According to DFT-r2SCAN, Pb2ZnSi2O7 in P-421m has an electrons per atom (filled shells, Pb 6s) of 1.9, a band centre from the valence band top (filled shells, Pb 6s) of -5.11 eV, an electrons per atom (filled shells, Pb 6p) of 0.9, a band centre from the valence band top (filled shells, Pb 6p) of -3.05 eV, an electrons per atom (filled shells, Zn 3d) of 9.9 and a band centre from the valence band top (filled shells, Zn 3d) of -4.15 eV.
According to DFT-r2SCAN, MgGa<sub>5</sub>O<sub>8</sub> in F-43m, #216 has a bulk modulus of 182 GPa.
At the DFT-r2SCAN level, MnNiPtIn in F-43m, #216 shows an energy of formation of -0.40 eV/atom.
According to DFT-r2SCAN, Ga<sub>6</sub>AlSn in P4/mmm, #123 has a volume of 19.0 Å³/atom.